Calculated properties

Sc4AgGa2Al (R-3m) by DFT (r2SCAN) → plasma frequency 2.97 eV, rms Fermi velocity 3.05 ×10⁵ m/s, resistivity times mean free path 18.9 ×10⁻¹⁶ Ω m², lowest plasma frequency 2.88 eV, highest plasma frequency 3.15 eV, resistivity times mean free path along best axis 17.4 ×10⁻¹⁶ Ω m²
La12MgIn3 (P4/mmm) by DFT (r2SCAN) → plasma frequency 2.91 eV, rms Fermi velocity 3.08 ×10⁵ m/s, resistivity times mean free path 20.3 ×10⁻¹⁶ Ω m², lowest plasma frequency 2.65 eV, highest plasma frequency 3.03 eV, resistivity times mean free path along best axis 18.4 ×10⁻¹⁶ Ω m²
NbFe₂Ir (P4/mmm, no. 123) by DFT (r2SCAN) → plasma frequency 5.33 eV, rms Fermi velocity 4.82 ×10⁵ m/s, resistivity times mean free path 8.93 ×10⁻¹⁶ Ω m², lowest plasma frequency 5.28 eV, highest plasma frequency 5.43 eV, resistivity times mean free path along best axis 8.34 ×10⁻¹⁶ Ω m²
Y₂IrTe (R3m, no. 160) by r²SCAN+rVV10 → plasma frequency 3.27 eV, rms Fermi velocity 4.00 ×10⁵ m/s, resistivity times mean free path 20.4 ×10⁻¹⁶ Ω m², lowest plasma frequency 3.09 eV, highest plasma frequency 3.35 eV, resistivity times mean free path along best axis 17.2 ×10⁻¹⁶ Ω m²
FeRhSe₄ (P2₁/c, no. 14) by DFT (r2SCAN) → plasma frequency 1.30 eV, rms Fermi velocity 2.15 ×10⁵ m/s, resistivity times mean free path 67.8 ×10⁻¹⁶ Ω m², lowest plasma frequency 1.13 eV, highest plasma frequency 1.39 eV, resistivity times mean free path along best axis 58.9 ×10⁻¹⁶ Ω m²
ordered W₀.₇₅Mo₀.₂₅ (Fm3̄m, no. 225) by DFT (r2SCAN) → plasma frequency 7.18 eV, rms Fermi velocity 8.75 ×10⁵ m/s, resistivity times mean free path 8.94 ×10⁻¹⁶ Ω m²
Ti₂PdPtZn₄ (P4̄m2, no. 115) by DFT (r2SCAN) → plasma frequency 2.69 eV, rms Fermi velocity 2.86 ×10⁵ m/s, resistivity times mean free path 23.2 ×10⁻¹⁶ Ω m², lowest plasma frequency 2.55 eV, highest plasma frequency 2.76 eV, resistivity times mean free path along best axis 21.3 ×10⁻¹⁶ Ω m²
Ti₂NbMo (C2/m, no. 12) by DFT (r2SCAN) → plasma frequency 4.53 eV, rms Fermi velocity 3.28 ×10⁵ m/s, resistivity times mean free path 8.46 ×10⁻¹⁶ Ω m², lowest plasma frequency 3.31 eV, highest plasma frequency 5.08 eV, resistivity times mean free path along best axis 6.85 ×10⁻¹⁶ Ω m²
Zr₃Al₃C₅ (P6₃/mmc, no. 194) by DFT (r2SCAN) → plasma frequency 3.45 eV, rms Fermi velocity 8.08 ×10⁵ m/s, resistivity times mean free path 33.4 ×10⁻¹⁶ Ω m², lowest plasma frequency 0.47 eV, highest plasma frequency 4.22 eV, resistivity times mean free path along best axis 22.4 ×10⁻¹⁶ Ω m²
Ti₄AlSnN₂ (P6̄m2, no. 187) by DFT (r2SCAN) → plasma frequency 3.97 eV, rms Fermi velocity 4.21 ×10⁵ m/s, resistivity times mean free path 14.6 ×10⁻¹⁶ Ω m², lowest plasma frequency 2.53 eV, highest plasma frequency 4.52 eV, resistivity times mean free path along best axis 12.1 ×10⁻¹⁶ Ω m²
Y₂InAs (Cmcm, no. 63) by r²SCAN+rVV10 → plasma frequency 2.87 eV, rms Fermi velocity 3.92 ×10⁵ m/s, resistivity times mean free path 25.3 ×10⁻¹⁶ Ω m², lowest plasma frequency 1.53 eV, highest plasma frequency 3.59 eV, resistivity times mean free path along best axis 17.6 ×10⁻¹⁶ Ω m²
Sc3Zn3Ga (Imm2) by DFT (r2SCAN) → plasma frequency 3.52 eV, rms Fermi velocity 3.88 ×10⁵ m/s, resistivity times mean free path 16.4 ×10⁻¹⁶ Ω m², lowest plasma frequency 1.38 eV, highest plasma frequency 5.14 eV, resistivity times mean free path along best axis 8.55 ×10⁻¹⁶ Ω m²
ScHf₂Fe (Cmcm, no. 63) by DFT (r2SCAN) → plasma frequency 2.16 eV, rms Fermi velocity 1.98 ×10⁵ m/s, resistivity times mean free path 22.6 ×10⁻¹⁶ Ω m², lowest plasma frequency 1.35 eV, highest plasma frequency 3.18 eV, resistivity times mean free path along best axis 11.2 ×10⁻¹⁶ Ω m²
Cu₅P (C2/m, no. 12) by DFT (r2SCAN) → plasma frequency 6.32 eV, rms Fermi velocity 7.55 ×10⁵ m/s, resistivity times mean free path 9.79 ×10⁻¹⁶ Ω m², lowest plasma frequency 5.45 eV, highest plasma frequency 6.99 eV, resistivity times mean free path along best axis 8.10 ×10⁻¹⁶ Ω m²
Zr₄Zn₃Al (P4/mmm, no. 123) by DFT (r2SCAN) → plasma frequency 3.50 eV, rms Fermi velocity 3.94 ×10⁵ m/s, resistivity times mean free path 17.0 ×10⁻¹⁶ Ω m², lowest plasma frequency 3.34 eV, highest plasma frequency 3.58 eV, resistivity times mean free path along best axis 14.5 ×10⁻¹⁶ Ω m²
Ca₃Zn₄In₂ (C2/m, no. 12) by DFT (r2SCAN) → plasma frequency 4.38 eV, rms Fermi velocity 6.53 ×10⁵ m/s, resistivity times mean free path 18.1 ×10⁻¹⁶ Ω m², lowest plasma frequency 3.58 eV, highest plasma frequency 4.95 eV, resistivity times mean free path along best axis 15.3 ×10⁻¹⁶ Ω m²
GdCo₉Si₄ (I4/mcm, no. 140) by DFT (r2SCAN) → plasma frequency 2.31 eV, rms Fermi velocity 2.74 ×10⁵ m/s, resistivity times mean free path 28.9 ×10⁻¹⁶ Ω m², lowest plasma frequency 2.23 eV, highest plasma frequency 2.48 eV, resistivity times mean free path along best axis 25.8 ×10⁻¹⁶ Ω m²
SrMgNiGe₂ (I4̄m2, no. 119) by DFT (r2SCAN) → plasma frequency 4.15 eV, rms Fermi velocity 5.41 ×10⁵ m/s, resistivity times mean free path 16.0 ×10⁻¹⁶ Ω m², lowest plasma frequency 4.10 eV, highest plasma frequency 4.24 eV, resistivity times mean free path along best axis 15.0 ×10⁻¹⁶ Ω m²
TaRhIr (P63/mmc) by DFT (r2SCAN) → plasma frequency 3.79 eV, rms Fermi velocity 3.56 ×10⁵ m/s, resistivity times mean free path 13.0 ×10⁻¹⁶ Ω m², lowest plasma frequency 2.95 eV, highest plasma frequency 5.06 eV, resistivity times mean free path along best axis 7.54 ×10⁻¹⁶ Ω m²
MgIn₂ (Immm, no. 71) by DFT (r2SCAN) → plasma frequency 9.02 eV, rms Fermi velocity 14.2 ×10⁵ m/s, resistivity times mean free path 8.89 ×10⁻¹⁶ Ω m², lowest plasma frequency 8.44 eV, highest plasma frequency 9.32 eV, resistivity times mean free path along best axis 8.54 ×10⁻¹⁶ Ω m²
Sr₄Mg₃Pd₂ (C2/m, no. 12) by DFT (r2SCAN) → plasma frequency 3.15 eV, rms Fermi velocity 4.33 ×10⁵ m/s, resistivity times mean free path 23.6 ×10⁻¹⁶ Ω m², lowest plasma frequency 2.92 eV, highest plasma frequency 3.26 eV, resistivity times mean free path along best axis 21.3 ×10⁻¹⁶ Ω m²
Ba₃AsBr₂ (Immm, no. 71) by r²SCAN+rVV10 → plasma frequency 3.05 eV, rms Fermi velocity 6.07 ×10⁵ m/s, resistivity times mean free path 32.6 ×10⁻¹⁶ Ω m², lowest plasma frequency 2.81 eV, highest plasma frequency 3.23 eV, resistivity times mean free path along best axis 29.9 ×10⁻¹⁶ Ω m²
CuCoTe₄ (C2/m, no. 12) by DFT (r2SCAN) → plasma frequency 3.75 eV, rms Fermi velocity 5.85 ×10⁵ m/s, resistivity times mean free path 22.1 ×10⁻¹⁶ Ω m², lowest plasma frequency 2.46 eV, highest plasma frequency 4.38 eV, resistivity times mean free path along best axis 17.1 ×10⁻¹⁶ Ω m²
ScPt₂Al₂ (P2₁/m, no. 11) by DFT (r2SCAN) → plasma frequency 3.14 eV, rms Fermi velocity 4.81 ×10⁵ m/s, resistivity times mean free path 25.9 ×10⁻¹⁶ Ω m², lowest plasma frequency 1.91 eV, highest plasma frequency 4.10 eV, resistivity times mean free path along best axis 15.4 ×10⁻¹⁶ Ω m²